Task: estimate the LAK on r²SCAN geometries result for a Ga atom (bonded to 5 O; to 4 O without the defect; 3.93 Å from the defect) at an O vacancy (charge +2; the missing O was bonded to 3 Ga; nearest metals Ga at 1.8 Å, Ga at 1.9 Å, Ga at 2.6 Å, Ga at 3.2 Å and Ga at 3.3 Å) in a-GaZnO (Ga:Zn = 5:1) (remark: such values missed their lab check; a learned potential made the glass; includes a lasting rearrangement of the glass).
Answer: nuclear quadrupole coupling constant C_Q of ⁷¹Ga 25.5 MHz